DFT results

Q: What does r²SCAN give for GaAsH2Br2 [No. 20]?
A: The ΔHf is -0.45 eV per atom.

Q: What does r2SCAN+rVV10 give for SrZnSiTe4 [I222]?
A: The ΔHf is -0.75 eV per atom.